DFT results

- beta-molybdenum disilicide (P6222), point defect Fe_Mo, 1 in 9: DFT-PBEsol net μ_spin per cell 1.938 μ_B, largest local magnetic moment (spin contribution) 1.478 μ_B
- 2H delafossite copper aluminum oxide, point defect Au_Al, 1 in 8: DFT-PBEsol (remark: doubtful) net μ_spin per cell 0.400 μ_B, largest local magnetic moment (spin contribution) 0.159 μ_B
- Al3In3NP5 (P3m1), point defect Fe_Al (site 1 of 3), 1 in 9: DFT-r2SCAN (remark: doubtful: the moment doesn't fit the electron count, so bands are partly filled on this k-mesh) net μ_spin per cell 4.885 μ_B, largest local magnetic moment (spin contribution) 3.602 μ_B
- Ac2SiBr2, point defect V_Br^0 in a sheet, 35-atom cell: DFT-r2SCAN (remark: doubtful) net μ_spin per cell 0.498 μ_B, largest local magnetic moment (spin contribution) 0.013 μ_B
- Ag2HgGeSe2Te2 (C2), Ni substituting for Ag, 1 in 8: DFT-r2SCAN (remark: doubtful: the moment doesn't fit the electron count, so bands are partly filled on this k-mesh) net μ_spin per cell 1.289 μ_B, largest local magnetic moment (spin contribution) 0.989 μ_B
- Cu3PS4 (Pmn21), Fe substituting for P, 1 in 4: rMS-RPBEl net μ_spin per cell 3 μ_B, largest local magnetic moment (spin contribution) 3.088 μ_B
- CdS (cadmium sulfide) (Cm), point defect As_S (site 4 of 6), 1 in 24: DFT-r2SCAN (remark: doubtful: the moment doesn't fit the electron count, so bands are partly filled on this k-mesh) net μ_spin per cell 0.778 μ_B, largest local magnetic moment (spin contribution) 0.289 μ_B
- Ga6Pu (P4/nbm), point defect Cd_Ga (5-fold site), 1 in 24: DFT (LDA) (remark: not the ground state; doubtful) net μ_spin per cell 21.65 μ_B